Computed values

Crystal, Space group, System, Method, Remark, Result
unsupported (001) thin film of I41/amd anatase TiO2 with a thickness of 6 metal-atom layers, -, "-2% in-plane biaxial strain, unpassivated", r2SCAN+rVV10, not checked against measurements, "cation layer 1 effective coordination number (layers numbered from the surface, mean of top and bottom) 4.4; cation layer 2 effective coordination number (layers numbered from the surface, mean of top and bottom) 5.9; cation layer 3 effective coordination number (layers numbered from the surface, mean of top and bottom) 5.9"
HfPdSi, Pnma, "r2SCAN structure, axes b < a < c", r2SCAN + Boltzmann transport with a constant mean free path, "not checked against measurements; its Fermi surface is small, so slight doping could change this greatly", "orbital MR (B ⊥ I, Bλ = 100 T nm, three-axis average) 6.0 %; orbital MR (B ⊥ I, Bλ = 1000 T nm, three-axis average) 180 %; longitudinal orbital MR (three-axis average, field × mean free path = 100 T nm) 1.2 %; longitudinal orbital MR (three-axis average, field × mean free path = 1000 T nm) 16 %"
a layer of atomic H on the Al-terminated RuAl(100) surface, -, 9.8 H atoms/nm², rev-vdW-DF2, this method missed its lab check on pure metals, "mean adsorption energy per H atom (H taken from gaseous ½ H2, negative if exothermic) -0.16 eV"
beta-gallium(III) oxide, -, "hydrogen-carbon pair (H_{i}–C_{O}), +1 charge state, on the oxygen site with 3 gallium neighbors between 1.84 and 1.94 Å", DFT-r2SCAN, -, "Ga QTAIM charge (single atom, 2.7 Å from the defect centre, lower-valued of 2 site types there) 1.82 e; partial charge q from Bader analysis of one Ga atom 2.7 Å away from the defect center, the higher in signed value of 2 types there 1.99 e; average net Bader charge of 2 gallium atoms at a distance of 3.2 Å from the defect centre 1.98 e; Bader partial charge q on one gallium atom lying 3.4 Å from the defect center 1.70 e; Bader partial charge q on one gallium atom lying 3.5 Å from the defect center 1.91 e; average net Bader charge of 2 oxygen atoms at a distance of 3.7 Å from the defect centre -1.31 e"
"Hf0.5Zr0.5O2 (polar orthorhombic, Pca2_1) co-doped with Al on 6.25% and Ga on 6.25% of cation sites, with charge-compensating vacancies on 3.12% of the O sublattice", -, "no applied stress, random alloy modelled by one Hf14Zr14Al2Ga2O62 SQS, single-domain, axis convention: 1 the longest axis, 3 parallel to P on the fluorite-referenced branch", DFT-r2SCAN, not checked against measurements; the polar phase is strongly distorted, "d33 -2.2 pm/V; d31 -3.9 pm/V; d32 -1.9 pm/V; d15 -4.0 pm/V; d24 10.0 pm/V; d33,f (clamped film, along c) -3.79 pm/V"
gaseous AlMe(NMe2)⁻, -, "singlet, anion of: (dimethylamido)(methyl)aluminium", ωB97X-D3(BJ), -, ZPVE 3.150 eV
Si3Ge (P-4m2) doped with 3.8×10²⁰ cm⁻³ phosphorus (3.12% of the Ge sites), -, "ordered alloy phase, periodic dopants in the neutral charge state, undoped r2SCAN lattice vectors, spin-orbit effects omitted", TASK on r2SCAN geometries, the same calculation in HSE06 missed its lab check, "optical effective mass along the c axis (undoped host, rigid bands, same electron concentration) 0.345 m0; optical effective mass perpendicular to the c axis (undoped host, rigid bands, same electron concentration) 0.496 m0"
"outward hydrogen transport at the MoSi2(112) surface (tetragonal phase, Si termination)", -, "H_sub → H_ads between lowest-energy sites, starting depth ≤ 2.15 Å, weakest-bound of 8 adatoms per cell (9.7 nm⁻²), the rest coadsorbed", RPBE on rescaled rev-vdW-DF2 geometries, not checked against measurements, overall energy barrier without zero-point correction 0.40 eV